DFT results

| crystal | space group | case | expt. | theory | theoretical VBM–CBM gap [eV] |
|---|---|---|---|---|---|
| intermetallic V<sub>4</sub>Pd(0 1 0) slab | Fmmm | 6.4 Å film | - | HSE06 | 0.00 |
| RhAsS | P213 | (001) surface, 14.4 Å film | bulk RhAsS (phase not stated): band gap 1.2 eV | sX-LDA | 0.67 |
| intermetallic Y<sub>3</sub>NbRu<sub>4</sub> | P4/mmm | - | - | HSE06 | 0.00 |
| Bi<sub>3</sub>Sb<sub>2</sub>Se | C2/m | - | - | optB88-vdW | 0.00 |
| SnPb<sub>2</sub>STe<sub>2</sub>(11-20) slab | P3m1 | 11.0 Å film | - | MS1 | 0.78 |
| HgZn<sub>5</sub>Se<sub>4</sub>Te<sub>2</sub> | P31m | - | - | HSE06 | 1.52 |
| BaSnPbTe3 | C2/m | - | - | TASK | 1.68 |
| Si<sub>2</sub>Te | Cmcm | two-dimensional structure, 2 layers | - | r2SCAN | 0.00 |